First-principles data

Al1 C1 Nb1 Ti1 in P-6m2, +2% uniaxial strain along [0001] | RPBE | computed energy band gap: 0.0 eV